Calculated properties

| compound | space group | method | result |
|---|---|---|---|
| Ti2NbWCo2 | I4/mmm | SevenNet-0 (machine-learned potential) | highest Γ-point phonon frequency of the simulation cell 200.6 cm⁻¹; energy of mixing ΔE_mix (reference states: Ti3WCo2 and Nb3WCo2, both in space group P4/mmm) -0.436 meV per atom |
| Ba3SrHf2Se8 | Pm | MACE-MPA-0+D3(BJ) (machine-learned potential) | highest Γ-point phonon frequency of the simulation cell 257.7 cm⁻¹ |
| monoclinic LiNaH6Si4O12 | Cc, monoclinic | r2SCAN | highest Γ-point phonon frequency of the simulation cell 3656 cm⁻¹; energy of mixing ΔE_mix (reference states: NaH3Si2O6 and LiH3Si2O6, both in space group Fdd2) 0.157 meV per atom |
| KNaLiAu3P2 | R3m | PBEsol | highest Γ-point phonon frequency of the simulation cell 367.6 cm⁻¹ |
| monoclinic TiSbP3 | Pm, monoclinic | SevenNet-0 (machine-learned potential) | highest Γ-point phonon frequency of the simulation cell 366.1 cm⁻¹ |
| orthorhombic Zr3HfBa6O14 | Amm2, orthorhombic | MACE-MPA-0 (machine-learned potential) | highest Γ-point phonon frequency of the simulation cell 740.1 cm⁻¹; energy of mixing ΔE_mix (reference states: Ba3Hf2O7 and Ba3Zr2O7, both in space group I4/mmm) 0.439 meV per atom |
| cubic Al2Sc6O | Fm-3m, cubic | PBEsol | highest Γ-point phonon frequency of the simulation cell 456.3 cm⁻¹; Hill-averaged Poisson ratio 0.240; longitudinal sound velocity vl (polycrystalline) 6.781 km/s; speed of sound (shear waves, polycrystal) 3.966 km/s; ΘD (elastic) 494.3 K |
| orthorhombic Sn2Ge6Se6TeS | Imm2, orthorhombic | PBEsol | highest Γ-point phonon frequency of the simulation cell 216.0 cm⁻¹ |